Task: estimate the rVV10 result for K2Pb2S3 (C2/m).
Answer: hole effective mass (harmonic mean over directions) 0.532 m_e

Q: What does SCAN give for Ca₂MgSe₃ (P3̄m1)?
A: The hole effective mass (harmonic mean over directions) is 0.452 m_e.

Task: estimate the PBEsol result for BaTiV₂O₈ (P3̄m1) (remark: doubtful).
Answer: hole effective mass (harmonic mean over directions) 2.161 m_e

Q: What does TASK give for LiMgP (R3̄m)?
A: The hole effective mass (harmonic mean over directions) is 0.658 m_e.

Task: estimate the PBEsol+D3(BJ) result for BaBeSbH (P3m1).
Answer: hole effective mass (harmonic mean over directions) 1.606 m_e

Q: What does PBEsol give for LaGaSeS (Pm)?
A: The hole effective mass (harmonic mean over directions) is 0.370 m_e, the arithmetic mean of the Voigt and Reuss shear moduli is 39.01 GPa, the E_VRH is 98.22 GPa, the Voigt-Reuss-Hill Poisson ratio ν_VRH is 0.259 and the polycrystalline P-wave velocity is 4.550 km/s.

Q: What does r²SCAN+SOC give for LiCu₂SbS₄ (I4̄2m)?
A: The hole effective mass (harmonic mean over directions) is 0.389 m_e.

Q: What does r²SCAN give for K₂PbZnF₆ (Fm3̄m)?
A: The hole effective mass (harmonic mean over directions) is 0.857 m_e.